| Formula | Space group | System | Theory | Remark | Result |
|---|---|---|---|---|---|
| H interstitial near the interface of pseudomorphic Al0.5Ga0.5N with GaN(0001) | - | 2.4 Å into the Al0.5Ga0.5N from interface 1, the Ga face, (0001), of GaN against Al0.5Ga0.5N, bonded to 1 N at charge +1, bonded to 1 Al + 2 Ga at charge -1 | HISS | one site in one model; the same calculation in HSE06 missed its lab check | effective electron correlation energy, U_eff, of the defect in charge state 0 -1.90 eV |
| amorphous SiO2 with 4.1 Si-CH3 per nm² | - | one impact of a neutral 25 eV Ar atom, incident along the normal, on a line that passes 1.54 Å from O 3.2 Å below the top and 1.40 Å from O 5.8 Å below the top, slab at 0 K, depths below the host's highest atom, negative above it | r2SCAN molecular dynamics | the total energy wasn't well conserved; one trajectory, not a mean; a learned potential made the glass | instantaneous slab kinetic energy (t = 465.2 fs) 3.79 eV; instantaneous slab kinetic energy (t = 505.7 fs) 3.69 eV |
| Si0.5Ge0.5(100) with OH on the Si atom and H on the Ge atom of every dimer, alternating sides along the row | - | band of the bend of GeH bonded to Ge and two Si (2 modes per cell) at the reacting site after the step O-H* + Hf(NMe2)4 → O-Hf(NMe2)3* + HNMe2, cell area 1.2 nm² | DFT (PBEsol) | not checked against measurements; one random arrangement of the alloy; the product may have lower forms; rough, from few k-points | IR intensity per cell summed over both in-plane directions 790 km/mol |
| ordered Hf0.5Zr0.5O2 | Pc | Ta-on-Hf substitution complexed with a Sc-on-Hf substitution, polar orthorhombic phase, Hf and Zr in alternate (001) planes, charge +1, spin 1/2, about C1 symmetry, nucleus: Ta with 7 O at 1.92 to 2.24 Å, part of the defect, 4.35 Å from the atom with the most spin | r2SCAN on HSE06 geometries | - | Voronoi spin population of the atom 0.000 electrons |
| fluorinated rutile SnO2(110), with 9.3 F per nm² | - | reaction Sn(SCH3)4* → Sn vacancy + Sn(SCH3)4(g) at a top Sn atom (originally bonded to 5 O and 1 F), 1.29 nm² cell | RPBE//r2SCAN+rVV10 | not checked against measurements; a state may be metastable; sensitive to the slab's thickness | desorption energy of the etching product -0.26 eV |
| wurtzite GaN | P63mc | Ca on Ga's site next to a vacancy of Ga, net spin 0 μB at charge 0 and 1 μB at charge -1 | DFT (r2SCAN) | a lower electronic state was found; such barriers missed their lab check, and real ones can be far lower | classical electron capture barrier at charge 0 from the configuration coordinate diagram 0.03 eV; Marcus-theory energy barrier to electron capture, initial charge 0 0.05 eV; Eb,p (classical, CC diagram, q = -1 before capture) 0.12 eV; Marcus barrier for valence-band hole capture by the -1 charge state 0.03 eV |
| zincblende gallium(III) phosphide | F-43m | As-on-Ga substitution, total magnetic moment 0 μB for q = +2 and 1 μB for q = +1 | DD-r2SCAN | the same atoms are lower as another defect; from an extrapolated curve; such barriers missed their lab check, and real ones can be far lower | classical electron capture barrier at charge +2 from the configuration coordinate diagram 2.37 eV |
| cubic hafnium monocarbide | Fm-3m | Al in solid solution, chemical potentials bounded by the elemental phases or spontaneous vacancy formation, competing compounds not considered | PBEsol on r2SCAN geometries | not checked against measurements | activation energy for interstitial diffusion at equilibrium under Hf-rich conditions, referenced to the most stable site 5.32 eV; activation energy for interstitial diffusion at equilibrium under C-rich conditions, referenced to the most stable site 6.54 eV |
| wurtzite ZnO:Li (8.33% of cation sites) with compensating O vacancies (4.17% of O sites) | - | zero external stress, single Zn44Li4O46 SQS cell, concerted ferroelectric switching via layered hexagonal geometry | DFT (r2SCAN) | not checked against measurements | ferroelectric switching barrier 91.8 meV per formula unit; energy offset of the reversed-polarization state from the starting state, without dopant migration 16.0 meV per formula unit; Ps along c (ΔP/2) 80.7 μC cm⁻² |
| beta-Ga2O3 | C2/m | S on O's site, on the O site with 3 Ga neighbours at a mean 1.91 Å, net spin 1 μB at charge +1 and 0 μB at charge 0 | DFT (r2SCAN) | one charge is never the lowest (negative U); from an extrapolated curve; such values missed their lab check | relaxation energy in charge state +1, from the equilibrium geometry of charge state 0 0.66 eV; Huang–Rhys factor in charge state +1, starting from the geometry of charge state 0 18 |
| hexagonal tantalum diboride | P6/mmm | Y diffusion by exchange with a vacancy, Ta-site substitutional–vacancy pair, vacancy also on the Ta site | RPBE on r2SCAN geometries | the same calculation in r2SCAN missed its lab check | Ea for diffusion at constant cv 6.01 eV |
| dissociation of adsorbed AlClF into AlCl* and F* on Al-terminated NiAl(100) | - | - | optB88-vdW//rev-vdW-DF2 | the same calculation in rev-vdW-DF2 missed its lab check | activation barrier relative to the adsorbed reactant 0.35 eV |
| gaseous SiF4(NH3) | - | name: amminetetrafluorosilicon | binary-encounter-Bethe (BEB) theory on G0W0 levels//ωB97X-D3(BJ) | not checked against measurements | kiz (Maxwellian, Te = 2 eV) 2.7e-17 m³/s; kiz (Maxwellian, Te = 3 eV) 4.6e-16 m³/s; kiz (Maxwellian, Te = 5 eV) 5.2e-15 m³/s; kiz (Maxwellian, Te = 10 eV) 4.2e-14 m³/s |
| gas-phase protolysis RuCp2 + CH3SH → Ru(CH3S)Cp + CpH | - | - | ωB97X-D3(BJ) | - | Ru–S internuclear separation for the new bond in the first-listed product 2.22 Å; Ru-S Mayer BO (bond formed, product 1) 1.00; charge on Ru in the first product from Hirshfeld population analysis 0.24 e; r_H–C (new bond in product 2) 1.11 Å; H-C Mayer BO (bond formed, product 2) 0.92 |
| clean Si(100)-p(2×2) with buckled dimers | - | one impact of a neutral 12 eV H atom, incident at 90° to the surface plane, undeflected path 1.79 and 0.84 Å from Si atoms at the top and 1.4 Å below it, respectively, target temperature 0 K, depth increasing inward from the highest host atom | r2SCAN molecular dynamics | one trajectory, not a mean | instantaneous separation r between the projectile and its nearest neighbour at 7.4 fs 1.07 Å; instantaneous separation r between the projectile and its nearest neighbour at 8 fs 1.13 Å; instantaneous separation r between the projectile and its nearest neighbour at 17.2 fs 1.93 Å; instantaneous separation r between the projectile and its nearest neighbour at 26.5 fs 1.50 Å; instantaneous separation r between the projectile and its nearest neighbour at 34.7 fs 1.10 Å; instantaneous separation r between the projectile and its nearest neighbour at 44.3 fs 3.08 Å |
| Al2SbAs | P-4m2 | interstitial Na, an ordered alloy | HSE06 + a hydrogenic model with r2SCAN's band mass | a lower state may be missing; spin-orbit coupling matters here, and is left out; this method missed its lab check | (+/0) charge transition level above the VBM 1.32 eV; (+/0) charge transition level below the CBM 0.02 eV |